Computed values

When PdSe2 in P63/mmc is calculated with rev-vdW-DF2, the ρ is 7.103 g/cm³, the average nearest-neighbor distance is 2.566 Å, the lattice parameter a is 3.599 Å, the cell length c is 11.02 Å and the closest interatomic contact involving palladium is 2.566 Å. In the lab, PdSe2 (distorted pyrite-type orthorhombic, Pbca) shows a density of 6.77 g/cm³. We ran PBE on ZrSiGe2 in P3m1 and found that its ρ is 5.239 g/cm³, its average nearest-neighbor distance is 2.496 Å, its lattice parameter a is 3.644 Å, its cell length c is 14.58 Å and its average nearest-neighbor distance at the 4-coordinate Zr site is 2.785 Å.